r2SCAN predicts that tetragonal CuRh<sub>2</sub>O<sub>4</sub> (I4<sub>1</sub>/amd, tetragonal) has an E<sub>f</sub> of -0.85 eV/atom.